Calculated properties

## Cs4CuAuAs2 [C2/m, #12]
r2SCAN meta-GGA results
mean distance d_avg of the 2 nearest atoms from the Au site: 2.505 angstrom